DFT results

Q: What does DFT (r2SCAN) give for CoMn₂SnTi₄ (R3̄m, #166)?
A: The max. atomic moment is 2.83 μ_B, the Js is 0.24 T, the modulus of the electron spin polarization P(EF) is 50 % and the energy advantage of parallel spin alignment over the best alternative arrangement is 60 meV per magnetic atom.

Q: What does r2SCAN+D4 give for H₂LiO₄V (P2₁, #4)?
A: The calculated band gap Eg is 3.99 eV.

Q: What does DFT (r2SCAN) give for the (110) surface of Ba5Pt2Ga2O5 (P4/mmm)?
A: The γ_surf is 0.64 J/m².

Task: estimate the DFT (r2SCAN) result for the (312) surface of HgZn4S5 (I-4).
Answer: γ_surf 0.48 J/m²

Q: What does DFT (r2SCAN) give for the (011) In₁₈S₃₆Sb₅Tl surface (Pm, #6)?
A: The γ_surf is 0.25 J/m².

Q: What does DFT (r2SCAN) give for Co12Ni12IrAu8 (P-3)?
A: The formation energy is 0.08 eV atom⁻¹.

Task: estimate the r2SCAN+U result for Cr₃Li₄O₁₆ScSi₄ (P2, #3).
Answer: formation energy -2.83 eV atom⁻¹

Q: What does r2SCAN+U give for Fe2CrV3O12 (P-1)?
A: The formation energy is -2.17 eV atom⁻¹.